Calculated properties

At the DFT (PBEsol) level, the (101̄1) facet of Co₆Ru (space group R3̄) (4.1 Å thick layer) shows a magnetization M of 1.53 Bohr magnetons per atom.

At the DFT (r2SCAN) level, the (110) facet of Al₄MoTi (space group Imma) (8.2 Å thick layer) shows a magnetization M of 0.15 Bohr magnetons per atom.

At the SCAN+rVV10 level, OsAlO4 (space group P21/c) shows a magnetization M of 0.16 Bohr magnetons per atom.

According to DFT (r2SCAN), PtCo₂Fe (space group I4̄m2) has a magnetization M of 1.78 Bohr magnetons per atom.

According to DFT (r2SCAN), a (110) film of Ti₂HfSe (approximately 10 Å thick, indexed in the ordered unit cell, with V on the outermost Ti sites) has a magnetization M of 0.45 Bohr magnetons per atom.

At the hybrid DFT (HSE06) level, Fe₂La₂O₃S₂ (space group I4/mmm) shows a magnetization M of 0.89 Bohr magnetons per atom.

According to PBEsol+SOC, MnCa₂I₆ (space group R3̄) has a magnetization M of 0.56 Bohr magnetons per atom.

According to DFT (r2SCAN), Fe4Co3PtNi2 (space group P4mm) has a magnetization M of 1.94 Bohr magnetons per atom.

According to DFT (r2SCAN), the (010) surface of MnFe3Co (space group Cm) (7.9 Å film) has a magnetization M of 2.79 Bohr magnetons per atom.

At the DFT (PBEsol) level, the (100) facet of NiNbSi₂ (space group P4/nmm) (7.1 Å thick layer) shows a magnetization M of 0.00 Bohr magnetons per atom.

At the DFT (PBEsol) level, the (010) facet of NiBa₂B₂O₆ (space group C2/m) (7.9 Å thick layer) shows a magnetization M of 0.18 Bohr magnetons per atom.

According to HISS, the (001) surface of MgV4S8 (space group F-43m) (9.7 Å film) has a magnetization M of 0.46 Bohr magnetons per atom.

At the LDA+U+SOC level, Gd2Pd6In (space group P-3m1) shows a magnetization M of 1.58 Bohr magnetons per atom.

According to DFT (PBEsol), the (100) surface of MnCoSn4 (space group I422) (6.4 Å film) has a magnetization M of 0.54 Bohr magnetons per atom.

According to DFT (r2SCAN), the (001) facet of Cr₂Hf₃N₅ (space group I4/mmm) (10.9 Å thick layer) has a magnetization M of 0.62 Bohr magnetons per atom.

At the DFT (PBEsol) level, GeCr₂VSeS₅ (space group P1) shows a magnetization M of 0.73 Bohr magnetons per atom.

At the HISS level, the (100) surface of Gd2Te3 (space group Pnma) (17.9 Å film) shows a magnetization M of 2.80 Bohr magnetons per atom.

At the DFT (PBEsol) level, Pd₅MnMg₄ (space group P4/mmm) (remark: not the ground state) shows a magnetization M of 0.43 Bohr magnetons per atom.

According to hybrid DFT (HSE06), the (100) facet of Ni₈Co₄Fe (space group C2/m) (7.8 Å thick layer) has a magnetization M of 1.39 Bohr magnetons per atom.

According to hybrid DFT (HSE06), W₂VNbO₁₀ (space group C2) has a magnetization M of 0.14 Bohr magnetons per atom.

At the DFT (PBEsol) level, InNi₂Pu₂ (space group P4/mbm) (remark: not the ground state) shows a magnetization M of 2.05 Bohr magnetons per atom.

At the hybrid DFT (HSE06) level, the (101̄0) facet of Co₄WTa (space group P6₃mc) (4.0 Å thick layer) shows a magnetization M of 1.23 Bohr magnetons per atom.

According to DFT (r2SCAN), AgDySi (space group P6̄2m) has a magnetization M of 1.63 Bohr magnetons per atom.

According to DFT (r2SCAN), the (112̄0) facet of CoMn₃V₂Si₂ (space group R3m) (7.9 Å thick layer) (remark: doubtful) has a magnetization M of 0.50 Bohr magnetons per atom.